DFT results

compound	space group	functional	result
orthorhombic Ag2BaSiSe4	I222	PET-OMat-S (machine-learned potential)	bulk modulus K 31 GPa
orthorhombic SnAg3	-	TM	density of states within about 0.2 eV of the Fermi energy 0.249 states/eV per atom
tetragonal Ir2NbCd	P4/mmm	SevenNet-0 (machine-learned potential)	bulk modulus K 188 GPa
V4CN	P-3m1	PBEsol+DMFT	calculated band-gap energy 0.0 eV